When LaNd3Zr4O14 [R-3m] (-1.5% biaxial strain in the (11-20) plane) is calculated with PBEsol, the largest spin moment on one atom is 2.838 μB and the mean in-plane stress, positive in tension is -4.771 GPa.
When orthorhombic Rb2KCo2O4 [Fdd2] is calculated with PBE+U, the largest spin moment on one atom is 2.880 μB.